First-principles data

* SnHgLi2S2Te2 (space group Fmm2): PBEsol+D3(BJ) calculated smallest direct gap 0.263 eV